Simulation summary

formula	space group	functional	main peak position of the TDDFT energy-loss function [eV]
S5 V2	P1	time-dependent r2SCAN	21.7
Al1 B1 S3	Cmc2₁	time-dependent r2SCAN	19.9
Os1 Re1 Ru1	Ama2	time-dependent LDA	30.2
C2 Mo1 W1	P6̄m2	time-dependent r2SCAN	27.9
B6 Re2 Ru1	Cmcm	time-dependent LDA	27.9
Pt1 Ru1 Tc6	P6̄m2	time-dependent r2SCAN	29.1
Be2 Ge1 S4	I4̄	time-dependent r2SCAN	20.7
Ir2B	P42/mnm	time-dependent r2SCAN	30.1
C1 Os1 Re2	P6̄m2	time-dependent r2SCAN	30.3
β-MnS	F-43m	time-dependent r2SCAN	18.7
La1 S1	P6₃/mmc	time-dependent r2SCAN	27.1
Fe1 Ge1 S1	Pmn2₁	time-dependent r2SCAN	21.9
LaAl2Si2	P-3m1	time-dependent r2SCAN	15.0
P1 Ru1 W1	Pnma	time-dependent r2SCAN	26.0
B12 Re5 Ru1	P6̄2m	time-dependent r2SCAN	27.4
C1 Os3 Tc2	P6̄m2	time-dependent r2SCAN	30.5